Computed values

1. Co2NiZn2Se5 in C2221: r²SCAN magnetic moment 0.00 Bohr magnetons per atom
2. Co2CuO4 in I41/amd: r²SCAN magnetic moment 0.00 Bohr magnetons per atom
3. MnCl in I4/mmm: r2SCAN+U+rVV10 magnetic moment 0.00 Bohr magnetons per atom
4. TcSr2O4 in I4/mmm: r²SCAN magnetic moment 0.00 Bohr magnetons per atom
5. HfLi2O3 in C2/c: r²SCAN magnetic moment 0.00 Bohr magnetons per atom
6. CaZnC2O6 in I-42d: r²SCAN magnetic moment 0.00 Bohr magnetons per atom
7. MnO in Pm-3n: r2SCAN+U magnetic moment 0.00 Bohr magnetons per atom
8. MgBaGeO4 in I-4: r²SCAN magnetic moment 0.00 Bohr magnetons per atom
9. Hf2BP in P63/mmc: r²SCAN magnetic moment 0.00 Bohr magnetons per atom
10. AlMn2NaO4 in I-42m: r²SCAN magnetic moment 0.00 Bohr magnetons per atom
11. Co2FeMn in Fm-3m: r²SCAN magnetic moment 2.28 Bohr magnetons per atom
12. Mn2Bi2O3Se2 in I4/mmm: r²SCAN magnetic moment 0.00 Bohr magnetons per atom
13. full-Heusler MnCo2Sb: r²SCAN magnetic moment 1.50 Bohr magnetons per atom
14. CrMoO3 in R-3: HSE06 magnetic moment 0.00 Bohr magnetons per atom
15. KBa2SbO in P4/mmm: r2SCAN+rVV10 magnetic moment 0.00 Bohr magnetons per atom
16. VCrO3 in R3c: r2SCAN+U (remark: the magnetic order is undecided) magnetic moment 0.00 Bohr magnetons per atom